Computed values

When the (010) surface of Sn2STe [Pmc21] (13.8 Å film) is calculated with DFT (r2SCAN) (remark: doubtful: the cells may differ in a second way, such as a distortion that only some of them made, so their differences needn't come from the stated change), the surface formation energy is 0.3 J/m^2.

We ran hybrid DFT (HSE06) on the (11-20) surface of Zn4SSe3 [P3m1] (5.9 Å film) and found that its surface formation energy is 0.4 J/m^2.

When the (001) surface of FeZn2 [Cmcm, #63] (10.5-Å-thick slab) is calculated with hybrid DFT (HSE06) (remark: doubtful: it includes the strain energy of another functional's geometry), the surface formation energy is 1.2 J/m^2.

When the (101) surface of Ca2MgCu4 [I4/mcm, #140] (12.0-Å-thick slab) is calculated with DFT (r2SCAN), the surface formation energy is 0.9 J/m^2.

When the (110) surface of TiAuAl [F-43m] (10.7 Å film) is calculated with hybrid DFT (HSE06) (remark: doubtful: it includes the strain energy of another functional's geometry), the surface formation energy is 2.0 J/m^2.

When the (100) surface of WCo3 [I4/mmm] (3.6 Å film) is calculated with MACE-MPA-0 (machine-learned potential), the surface formation energy is 2.7 J/m^2.

We ran SevenNet-l3i5 (machine-learned potential) on the (110) surface of VPd [Pnma, #62] (9.8-Å-thick slab) and found that its surface formation energy is 1.7 J/m^2.

We ran MEAM (force field) on the (001) surface of Pd5Ni4 [Immm] (10.8 Å film) and found that its surface formation energy is 1.8 J/m^2.

We ran PET-OMAD-S (machine-learned potential) on the (100) surface of V5Ge [Cmmm] (6.2 Å film) and found that its surface formation energy is 2.4 J/m^2.

We ran r2SCAN+SOC on the (0001) surface of Pt3Te8 [R-3] (10.8 Å film) (remark: doubtful: it includes the strain energy of another functional's geometry) and found that its surface formation energy is 0.3 J/m^2.

When the (11-20) surface of Ba2AuCuAs2 [P-6m2, #187] (8.8-Å-thick slab) is calculated with r2SCAN+D3(BJ)-ATM+SOC (remark: doubtful: it includes the strain energy of another functional's geometry), the surface formation energy is 0.8 J/m^2.

When the (101) surface of NbRh [P4/mmm, #123] (6.8-Å-thick slab) is calculated with WC (remark: doubtful: it includes the strain energy of another functional's geometry), the surface formation energy is 2.5 J/m^2.

When the (100) surface of MgAg2GeTe4 [I-42m, #121] (9.5-Å-thick slab) is calculated with SevenNet-l3i5 (machine-learned potential), the surface formation energy is 0.4 J/m^2.

When the (100) surface of CrB-type WB (4.7-Å-thick slab) is calculated with r2SCAN+rVV10, the surface formation energy is 4.2 J/m^2.

We ran SevenNet-0 (machine-learned potential) on the (110) surface of PdTl2F6 [Fm-3m, #225] (9.0-Å-thick slab) and found that its surface formation energy is 0.1 J/m^2.

When the (11-20) surface of VS [P-6m2, #187] (7.8-Å-thick slab) is calculated with MACE-MPA-0 (machine-learned potential), the surface formation energy is 1.0 J/m^2.

We ran r2SCAN+D3(BJ)-ATM+SOC on the (10-10) surface of La6RhSn2 [P-62m, #189] (7.3-Å-thick slab) (remark: doubtful: it includes the strain energy of another functional's geometry) and found that its surface formation energy is 1.0 J/m^2.

When the (11-20) surface of CoCu3Al6 [P3m1, #156] (4.1-Å-thick slab) is calculated with DFT (r2SCAN), the surface formation energy is 1.5 J/m^2.

We ran MACE-MPA-0 (machine-learned potential) on the (101) surface of RhCu2Al3 [P4/mmm, #123] (11.4-Å-thick slab) and found that its surface formation energy is 1.4 J/m^2.

We ran vdW-DF-cx on the (100) surface of Al6PAs5 [C2, #5] (17.9-Å-thick slab) (remark: doubtful: it includes the strain energy of another functional's geometry) and found that its surface formation energy is 1.0 J/m^2.

When the (11-20) surface of TiCrAlC [P-6m2, #187] (7.3-Å-thick slab) is calculated with hybrid DFT (HSE06) (remark: doubtful: it includes the strain energy of another functional's geometry), the surface formation energy is 1.7 J/m^2.

When the (110) surface of TiFe2Rh [F-43m, #216] (8.3-Å-thick slab) is calculated with DFT (r2SCAN) (remark: doubtful: it includes the strain energy of another functional's geometry), the surface formation energy is 2.3 J/m^2.

We ran HISS on the (11-20) surface of GaAl3As3Sb [P3m1, #156] (6.1-Å-thick slab) (remark: doubtful: it includes the strain energy of another functional's geometry) and found that its surface formation energy is 0.7 J/m^2.

We ran SCAN+rVV10 on the (101) surface of KMnCl3 [P4/mbm, #127] (8.1-Å-thick slab) (remark: not the ground state; doubtful: it includes the strain energy of another functional's geometry) and found that its surface formation energy is 0.3 J/m^2.